DFT results

Crystal	System	Method	Remark	Result
a-InGaZnO4 at a low density of 4.75 g/cm³	O atom (bonded to 1 In, 1 Ga and 1 Zn at 1.82 to 2.05 Å), melt-quench model no. 3, without defects	HSE06 on r2SCAN geometries	such values missed their lab check; a learned potential made the glass	¹⁷O quadrupole coupling constant (C_Q) 5.22 MHz
amorphous mixed oxide of indium, gallium and zinc in the atomic proportions 1:1:2	O atom (bonded to 1 In, 1 Ga and 2 Zn at 1.93 to 2.19 Å), melt-quench model no. 3, without defects	DFT (r2SCAN)	such values missed their lab check; a learned potential made the glass	¹⁷O quadrupole coupling constant (C_Q) 2.45 MHz; η (EFG) 0.50
a-In2O3	O atom (of a hydroxyl; neighbours In at 2.25 Å (which has 5 O), In at 2.30 Å (6 O), In at 2.35 Å (6 O); H at 0.996 Å; 1.0 Å from the defect) at interstitial H (charge +1; as a hydroxyl; nearest metals In at 2.6 Å, In at 2.6 Å, In at 2.9 Å, In at 3.0 Å and In at 3.2 Å)	HSE06 on r2SCAN geometries	such values missed their lab check; a learned potential made the glass	¹⁷O quadrupole coupling constant (C_Q) -4.75 MHz; η (EFG) 0.68
a-GaZnO (Ga:Zn = 2:1)	O atom (bonded to 2 Ga and 1 Zn; 3.74 Å from the defect) at interstitial H (charge -1; as a hydroxyl; nearest metals Ga at 2.5 Å, Ga at 2.5 Å, Zn at 2.6 Å, Zn at 2.7 Å and Ga at 3.1 Å)	DFT (r2SCAN)	such values missed their lab check; a learned potential made the glass; metals trap two of the electrons, and in HSE06 such forms are almost never as stable as charge +1; includes a lasting rearrangement of the glass	¹⁷O quadrupole coupling constant (C_Q) 6.03 MHz; η (EFG) 0.40
amorphous In-Ga-Zn oxide (In:Ga:Zn = 4:2:3)	O atom (bonded to 1 Ga and 2 Zn; 3.81 Å from the defect) at an O vacancy (charge +2; the missing O was bonded to 1 Ga and 2 Zn; nearest metals Zn at 2.0 Å, Ga at 2.1 Å, Zn at 2.3 Å, In at 3.5 Å and Ga at 3.6 Å)	LAK on r2SCAN geometries	such values missed their lab check; a learned potential made the glass; the sign means little, as η is near 1	¹⁷O quadrupole coupling constant (C_Q) 2.65 MHz
a-InGaO (In:Ga = 1:1)	O atom (bonded to 2 In and 1 Ga at 1.91 to 2.12 Å), melt-quench model no. 2, without defects	DFT (r2SCAN)	such values missed their lab check; a learned potential made the glass	¹⁷O quadrupole coupling constant (C_Q) 5.91 MHz; η (EFG) 0.22
amorphous mixed oxide of indium, gallium and zinc in the atomic proportions 5:1:6	O atom (bonded to 1 In and 3 Zn; 3.03 Å from the defect) at an O vacancy holding one H (charge -1; as H on metal; the missing O was bonded to 2 In and 2 Zn; nearest metals Zn at 2.0 Å, Zn at 2.1 Å, In at 2.1 Å, In at 2.3 Å and In at 3.7 Å)	LAK on r2SCAN geometries	such values missed their lab check; a learned potential made the glass; metals trap two of the electrons, and in HSE06 such forms are almost never as stable as charge +1; includes a lasting rearrangement of the glass	¹⁷O quadrupole coupling constant (C_Q) 1.52 MHz